Computed values

DFT (r2SCAN) gives MgSe in R3m (+1.6% uniaxial strain along [1-100], other dimensions held) a ⟨dNN⟩ of 2.583 Å, a min. Se–1NN distance of 2.582 Å and a longest Se–neighbour distance in the first coordination sphere of 2.593 Å. DFT (r2SCAN) gives V₆C₅ in #12 (at the lattice parameters of Nb₆C₅) a ⟨dNN⟩ of 1.999 Å and a ⟨dNN⟩ (V site, 5-fold coordination) of 2.197 Å. DFT (r2SCAN) gives Heusler NbCo2Al in Fm-3m (+1.5% shear strain between [001] and [110]) a ⟨dNN⟩ of 2.551 Å, a min. Al–1NN distance of 2.549 Å and a longest Al–neighbour distance in the first coordination sphere of 2.591 Å. DFT (r2SCAN) gives Ga₃N₂As in #156 (+2% biaxial strain parallel to (101̄0), zero out-of-plane strain) a ⟨dNN⟩ of 2.068 Å, a min. As–1NN distance of 2.321 Å and a longest As–neighbour distance in the first coordination sphere of 2.537 Å. DFT (r2SCAN) gives SrMg₂SbBi in #156 (at the lattice parameters of BaMg₂SbBi) a ⟨dNN⟩ of 3.062 Å and a ⟨dNN⟩ (Sr site, 6-fold coordination) of 3.523 Å. DFT (r2SCAN) gives Bi₂OS₂ in #72 (shear strain of +4.5% between the [100] and [001] directions) a ⟨dNN⟩ of 2.435 Å, a min. Bi–1NN distance of 2.292 Å and a longest Bi–neighbour distance in the first coordination sphere of 2.394 Å. DFT (r2SCAN) predicts that MoGeSi in #22 (at the lattice parameters of TiGeSi) has a ⟨dNN⟩ of 2.578 Å and a ⟨dNN⟩ (Mo site, 10-fold coordination) of 2.727 Å. DFT (PBEsol) predicts that Sr4Mg2BiAsSb2 in Pm (on the lattice of Ba4Mg2BiAsSb2) has a ⟨dNN⟩ of 3.022 Å and an average distance from the Sr site to the atoms in its nearest-neighbour shell of 3.657 Å.